hexagonal Sc₃SiN₂ (space group #194) (face: (0 0 1)) was studied in r²SCAN, with faces that a learned potential relaxed and DFT didn't, where its formation energy of a 5 nm nanoparticle from MLIP-relaxed slabs (no DFT relaxation) equals -1.431 eV per atom.

Within G0W0 with spin-orbit coupling, tetragonal Ba₂AuScO₄ (space group #123) is found to have a calculated bandgap of 3.33 eV.

Within r²SCAN+rVV10, tetragonal Ta₈Ru(211) surface (space group #139) is found to have a γ_surf of 3.29 J/m².

Ac2AsTe (space group Pmmn) was studied in r²SCAN+rVV10, where its crystal density equals 7.76 g cm⁻³, its E_hull (compound itself excluded from the hull) equals 19 meV atom⁻¹, its atomisation energy per atom equals 5.12 eV per atom and its electronic DOS g(EF) equals 0.33 per eV per atom.